Formula	Symmetry	System	Method	Remark	E_surf [J/m2]
NbV₄W₅(110)	P4/mmm, No. 123	d_slab = 4.4 Å	SevenNet-0 (machine-learned potential)	-	3.36
CaIrP	P213	(001) surface, 6.1 Å film	DFT (PBEsol)	-	1.47
SrAuSn₂(001)	Cmcm, No. 63	d_slab = 7.0 Å	DFT (PBEsol)	-	0.68
Y₂NiIn(110)	P4/mmm, No. 123	d_slab = 4.8 Å	DFT (r2SCAN)	-	0.92
ZrTi₂Nb₂N₅(110)	I4mm, No. 107	d_slab = 4.4 Å	DFT (r2SCAN)	-	1.39
Sc₄TiIr₅(101)	P4/mmm, No. 123	d_slab = 12.2 Å	r2SCAN+D3(BJ)	-	2.93
CdAs₂(010)	P2₁/c, No. 14	d_slab = 8.0 Å	DFT-LDA	doubtful: it includes the strain energy of another functional's geometry	0.52
MgZr₃Ti₂(110)	P4/mmm, No. 123	d_slab = 4.3 Å	hybrid DFT (HSE06)	doubtful: it includes the strain energy of another functional's geometry	1.42
Cd3Hg2S3Se2	C2	(100) surface, 4.7 Å film	DFT (PBEsol)	-	0.41
Sc₆FeZn₅(001)	Immm, No. 71	d_slab = 6.9 Å	DFT (PBEsol)	-	1.44
ZrS(100)	P4/nmm, No. 129	d_slab = 12.5 Å	DFT (r2SCAN)	-	1.26
SrPdSb(100)	I4₁md, No. 109	d_slab = 6.7 Å	DFT-LDA	doubtful: it includes the strain energy of another functional's geometry	1.02
HfN	P63/mmc	(11-20) surface, 6.3 Å film	CHGNet 0.3.0 (machine-learned potential)	-	1.10
SrPdSi₃(100)	I4mm, No. 107	d_slab = 4.3 Å	HSEsol	doubtful: it includes the strain energy of another functional's geometry	1.08
YbAl2Ge2	P-3m1	(0001) surface, 6.7 Å film	r2SCAN+SOC	-	0.92
TiVSn	I4/mmm	(001) surface, 7.1 Å film	HSE12s	doubtful: it includes the strain energy of another functional's geometry	0.93